DFT results

Compound & Space group & System & Method & Remark & Result \\
\hline
Pt-Al compound Pt$_{3}$Al$_{2}$ & P6$_{3}$/mmc, #194 & (0001) surface plane, 19.4 Å thick film & HSE12 & - & electronic density of states near the Fermi level (within about 0.2 eV) 0.211 states/eV per atom \\
Ta-Pt-Al compound Ta$_{2}$PtAl$_{3}$ & R$\bar{3}$m, #166 & neutral Pt-on-Ta antisite, 24-atom cell, μ$_{i}$ = μ$_{i}$(pure element) & HSE & doubtful: it includes the strain energy of another functional's geometry & E$_{f}$ 0.5 eV \\
Ca-La-Ir-Cu compound CaLaIrCu & Amm2, #38 & - & r²SCAN & - & enthalpy of formation -0.5 eV atom⁻¹ \\
Zr-Ti-Al compound Zr$_{2}$Ti$_{3}$Al & P$\bar{6}$2c, #190 & neutral Al-on-Zr antisite, 36-site supercell & r²SCAN & - & avg. 1NN radial relaxation around the defect (+ outward, − inward) -0.044 Å; largest displacement magnitude among host-lattice atoms 0.137 Å \\
Mn-Fe compound MnFe$_{7}$ & I4/mmm, #139 & (100) surface plane, 9.9 Å thick film & HISS & doubtful & work function Φ 4.7 eV \\
Zr2Ti2C3 & C2/m & - & vdW-DF3-opt1 & - & electronic density of states near the Fermi level (within about 0.2 eV) 0.448 states/eV per atom \\
NaAlSe$_{2}$ (sodium aluminum selenide) & C2/m, #12 & (001) surface plane, 16.9 Å thick film & HISS & - & conduction band minimum below the vacuum level 3.2 eV \\
GaS$_{2}$ (gallium sulfide) & P$\bar{1}$, #2 & two-dimensional (2D) nanosheet, thickness of 2 layers & HISS & - & computed direct band gap 2.694 eV; hole effective mass (harmonic mean over directions) 2.814 mₑ \\
UCo4B & P6/mmm & - & AM05 & doubtful & electronic density of states near the Fermi level (within about 0.4 eV) 1.254 states/eV per atom; spin polarisation near the Fermi level -30.71 %; highest spin moment of any atom 1.159 μB \\
NaPdPS$_{4}$ & Fmmm, #69 & neutral P-on-S antisite, 28-atom cell, μ$_{i}$ = μ$_{i}$(pure element) & r²SCAN & - & E$_{f}$ 1.6 eV \\
TaMo2 & P4/mmm & - & r²SCAN+SOC & - & enthalpy of formation -0.2 eV atom⁻¹ \\
HfZrMoO$_{6}$ (hafnium zirconium molybdenum oxide) & P1, #1 & - & r²SCAN & - & net magnetization 0.2 μB/atom \\
NbW$_{5}$CN$_{5}$ & Pm, #6 & - & LDA & - & electronic density of states near the Fermi level (within about 0.4 eV) 0.415 states/eV per atom \\
YCuS$_{2}$ (yttrium copper sulfide) & Pnma, #62 & (100) surface plane, 13.3 Å thick film & SOGGA & doubtful: it includes the strain energy of another functional's geometry & surface energy σ 0.6 J m⁻² \\
Sc$_{6}$RuTe$_{2}$ (scandium ruthenium telluride) & P31m, #157 & Se-for-Te substitution, substituted fraction x = 1/6 & GGA-PBEsol & - & electronic density of states near the Fermi level (within about 0.4 eV) 0.961 states/eV per atom \\
MoNbAs3 & C2/m & neutral Mo-on-Nb antisite, 30-atom cell, from the pure elements & HSE & doubtful: it includes the strain energy of another functional's geometry & E$_{f}$ 0.6 eV \\
Ca2H3Br & P-3m1 & (11-20) surface, 11.6 Å film & MGGAC & - & valence band maximum below the vacuum level 3.9 eV \\
Bi3Se3O & P63/m & - & r²SCAN & - & enthalpy of formation -0.5 eV atom⁻¹ \\
ordered Cs$_{0.2}$Rb$_{0.8}$F & C2/m, #12 & neutral missing F atom (next to 1 Cs and 5 Rb), 30-atom cell, μ$_{i}$ = μ$_{i}$(pure element) & HSE & - & E$_{f}$ 6.2 eV \\
RuWO$_{5}$ (ruthenium tungsten oxide) & Amm2, #38 & (110) surface plane, 4.0 Å thick film & r²SCAN & doubtful: a missing or small moment may come from starting with too little spin, or none & conduction band minimum below the vacuum level 7.0 eV \\
AuCu2Zn & Pmmm & (110) surface, 4.4 Å film & HSE & - & computed VBM–CBM gap 0.0 eV \\
Ti-Mo-Rh compound Ti$_{2}$Mo$_{2}$Rh & I4/mmm, #139 & (110) surface plane, 8.8 Å thick film & vdW-DF & - & electronic density of states near the Fermi level (within about 0.2 eV) 0.862 states/eV per atom \\
PdPS & P2$_{1}$3, #198 & neutral P self-interstitial, 24-atom cell, μ$_{i}$ = μ$_{i}$(pure element) & LDA & doubtful: it includes the strain energy of another functional's geometry & E$_{f}$ 2.0 eV \\
ordered Mg$_{0.8}$Zn$_{0.2}$Y & P4/mmm, #123 & Ca-for-Y substitution (site 2 of 3), 10% Ca doping & r²SCAN & - & electronic density of states near the Fermi level (within about 0.4 eV) 0.895 states/eV per atom \\